Calculated properties

r2SCAN+rVV10 gives CaBiS2F [P4/nmm] a bulk modulus divided by modulus of rigidity of 2.19, a vl of 4.42 km s⁻¹, a transverse speed of sound of 2.36 km s⁻¹, an average sound velocity of 2.63 km s⁻¹, a θ_Debye of 283 K and a minimum lattice contribution to the thermal conductivity of 0.66 W/(m·K). r²SCAN predicts that the thulium iron boride TmFe2B2 [I4/mmm] (remark: metallic, and in good metals electrons carry most of the heat) has a bulk modulus divided by modulus of rigidity of 1.84, a vl of 5.98 km s⁻¹, a transverse speed of sound of 3.36 km s⁻¹, an average sound velocity of 3.74 km s⁻¹, a θ_Debye of 497 K and a minimum lattice contribution to the thermal conductivity of 1.4 W/(m·K). r²SCAN predicts that the Mn-Ru-Ga compound MnRu5Ga4 [P4/mmm] (remark: metallic, and in good metals electrons carry most of the heat) has a bulk modulus divided by modulus of rigidity of 2.01, a vl of 5.97 km s⁻¹, a transverse speed of sound of 3.27 km s⁻¹, an average sound velocity of 3.64 km s⁻¹, a θ_Debye of 456 K and a minimum lattice contribution to the thermal conductivity of 1.2 W/(m·K). r²SCAN predicts that the Mg-Ag-Au compound MgAg6Au [P4/mmm] (remark: metallic, and in good metals electrons carry most of the heat) has a bulk modulus divided by modulus of rigidity of 3.48, a vl of 3.67 km s⁻¹, a transverse speed of sound of 1.67 km s⁻¹, an average sound velocity of 1.88 km s⁻¹, a θ_Debye of 217 K and a minimum lattice contribution to the thermal conductivity of 0.58 W/(m·K). r2SCAN+rVV10 predicts that the nickel chromium telluride NiCrTe4 [C2/m] (remark: metallic, and in good metals electrons carry most of the heat) has a bulk modulus divided by modulus of rigidity of 3.00, a vl of 2.88 km s⁻¹, a transverse speed of sound of 1.38 km s⁻¹, an average sound velocity of 1.55 km s⁻¹, a θ_Debye of 159 K and a minimum lattice contribution to the thermal conductivity of 0.37 W/(m·K). r2SCAN+rVV10 gives C16H18N4Na2O12V2 [P-1] a bulk modulus divided by modulus of rigidity of 2.29, a vl of 3.85 km s⁻¹, a transverse speed of sound of 2.02 km s⁻¹, an average sound velocity of 2.26 km s⁻¹, a θ_Debye of 313 K and a minimum lattice contribution to the thermal conductivity of 0.95 W/(m·K). r2SCAN+rVV10 gives C8H10N14O4 [P-1] a bulk modulus divided by modulus of rigidity of 2.16, a vl of 4.04 km s⁻¹, a transverse speed of sound of 2.16 km s⁻¹, an average sound velocity of 2.41 km s⁻¹, a θ_Debye of 340 K and a minimum lattice contribution to the thermal conductivity of 1.0 W/(m·K). r²SCAN predicts that NdAgSn [P63mc] (remark: metallic, and in good metals electrons carry most of the heat) has a bulk modulus divided by modulus of rigidity of 1.71, a vl of 4.01 km s⁻¹, a transverse speed of sound of 2.30 km s⁻¹, an average sound velocity of 2.55 km s⁻¹, a θ_Debye of 259 K and a minimum lattice contribution to the thermal conductivity of 0.55 W/(m·K).